Calculated properties

According to OFR2, a B-on-C substitution (site 2 of 2) in C6 Hf1 Nb2 Ti3 (C2/m, no. 12) (1 in 18) (remark: doubtful: it includes the strain energy of another functional's geometry) has a substitution energy E_sub of 0.75 eV.
At the hybrid DFT (HSE06) level, Al substituting for Ga in LaPdGa (P-6m2) (1 in 12) shows a substitution energy E_sub of 0.29 eV.
At the DFT-PBEsol level, Li substituting for Zn in Ca2Rh3Zn (R-3m) (1 in 4) shows a substitution energy E_sub of 0.91 eV.
At the DFT-PBEsol level, W substituting for Mo (next to 7 Mo, 6 Nb and 1 V) in NbVMo3 (C2/c) (1 in 18) shows a substitution energy E_sub of 0.00 eV.
At the DFT (r2SCAN) level, an Al-on-Ge substitution (next to 4 Ge and 4 Hf) in Ag1 Ge2 Hf1 (P4/nmm, no. 129) (1 in 16) shows a substitution energy E_sub of -0.03 eV.
At the TM level, In substituting for Ga in Mg2Pt3Ga2 (R-3m) (1 in 14) (remark: doubtful: it includes the strain energy of another functional's geometry) shows a substitution energy E_sub of 0.61 eV.
According to SCAN+rVV10, S substituting for O (2-fold site) in CdPtRh2O6 (Cmmm) (1 in 24) (remark: doubtful: it includes the strain energy of another functional's geometry) has a substitution energy E_sub of 1.99 eV.
According to r2SCAN+SOC, a Cd-on-In substitution in In1 Rh7 (Fm-3m, no. 225) (1 in 4) (remark: doubtful: it includes the strain energy of another functional's geometry) has a substitution energy E_sub of 0.92 eV.
According to hybrid DFT (HSE06), Mg substituting for Ti in TiTa5Al2C4 (P3m1) (1 in 4) has a substitution energy E_sub of 2.48 eV.
At the DFT (r2SCAN) level, Ca substituting for Ag in AgAlO2 (Pna21) (1 in 8) shows a substitution energy E_sub of -4.63 eV.
According to hybrid DFT (HSE06), a Br-on-Te substitution (4-fold site) in Pd3 Te4 (C2/m, no. 12) (1 in 16) (remark: doubtful: it includes the strain energy of another functional's geometry) has a substitution energy E_sub of 0.19 eV.
At the DFT (r2SCAN) level, a Ge-on-Al substitution (next to 2 As and 2 P) in Al3 As2 P1 (I-4m2, no. 119) (1 in 15) shows a substitution energy E_sub of 2.33 eV.
At the SevenNet-l3i5 (machine-learned potential) level, a Cr-on-Fe substitution (next to 8 Fe) in Fe9 Mn7 (Pm-3m, no. 221) (1 in 18) shows a substitution energy E_sub of 0.06 eV.
According to PET-MAD-S 1.6+D3(BJ) (machine-learned potential), a Ge-on-As substitution (site 2 of 3) in Al1 As3 Ga4 P2 (Imm2, no. 44) (1 in 15) has a substitution energy E_sub of 1.67 eV.
According to hybrid DFT (HSE06), an Al-on-Cd substitution (next to 2 S, 1 Se and 1 Te) in Cd6 S4 Se1 Te1 (P1, no. 1) (1 in 12) has a substitution energy E_sub of 0.54 eV.
At the WC level, Mo substituting for W in W2C (P-31m) (1 in 18) (remark: doubtful: it includes the strain energy of another functional's geometry) shows a substitution energy E_sub of -0.21 eV.
At the HSE06+D3(BJ) level, a Cl-on-S substitution (site 2 of 5) in Hf2 S5 Se3 Sn2 (Pm, no. 6) (1 in 10) (remark: doubtful: it includes the strain energy of another functional's geometry) shows a substitution energy E_sub of 0.20 eV.
At the DFT-PBEsol level, Co substituting for Nb in Nb3Al2C (P4132) (1 in 12) shows a substitution energy E_sub of 1.59 eV.
At the r2SCAN+rVV10 level, a Fe-on-Ta substitution in L12 TaRh3 (1 in 8) shows a substitution energy E_sub of 2.35 eV.
According to DFT (r2SCAN), a Mn-on-Zn substitution (site 3 of 4) in Cd3 O7 Zn4 (Cm, no. 8) (1 in 12) has a substitution energy E_sub of -0.61 eV.
According to vdW-DF2, a Bi-on-Ge substitution in α-PbO2-type GeO2 (Pbcn, no. 60) (1 in 8) has a substitution energy E_sub of 2.80 eV.
According to r2SCAN+rVV10, an Ag-on-Cu substitution in Ba2 Cd2 Cu2 S5 (C2/m, no. 12) (1 in 6) has a substitution energy E_sub of 0.14 eV.
According to hybrid DFT (HSE06), a Ga-on-Au substitution (next to 6 Au, 6 La and 2 Sr) in Au6 La5 Sr1 (C2/m, no. 12) (1 in 18) (remark: doubtful) has a substitution energy E_sub of 0.36 eV.
According to hybrid DFT (HSE06), Mn substituting for Fe in KFeO2 (I-42d) (1 in 8) has a substitution energy E_sub of 0.29 eV.
At the r2SCAN+rVV10+SOC level, a Bi-on-Hg substitution in montroydite (HgO) (1 in 16) shows a substitution energy E_sub of 0.02 eV.
According to vdW-DF2, a S-on-P substitution (site 2 of 3) in Ga1 In5 P6 (P1, no. 1) (1 in 18) (remark: doubtful: it includes the strain energy of another functional's geometry) has a substitution energy E_sub of -0.35 eV.
At the MS1 level, a W-on-Ta substitution in Al2 Nb1 Ta1 (P4/mmm, no. 123) (1 in 8) (remark: doubtful: it includes the strain energy of another functional's geometry) shows a substitution energy E_sub of 0.66 eV.
At the DFT-PBEsol level, Cr substituting for Ta in L12 TaCo3 (Pm-3m) (1 in 8) shows a substitution energy E_sub of 1.27 eV.
According to rev-vdW-DF2, a Ni-on-Ag substitution in L12 Ag3In (1 in 24) (remark: doubtful: it includes the strain energy of another functional's geometry) has a substitution energy E_sub of 0.32 eV.
According to DFT-PBEsol, an Al-on-Hg substitution in Cu2 Hg1 I4 (P-42m, no. 111) (1 in 4) has a substitution energy E_sub of 0.01 eV.
According to DFT (r2SCAN), a Pt-on-Rh substitution in Nb1 Rh1 Si1 (Pnma, no. 62) (1 in 8) has a substitution energy E_sub of 0.05 eV.
According to DFT (LDA), an As-on-S substitution (site 1 of 3) in Hf1 S6 Sn2 (P-3m1, no. 164) (1 in 24) (remark: doubtful: it includes the strain energy of another functional's geometry) has a substitution energy E_sub of 2.02 eV.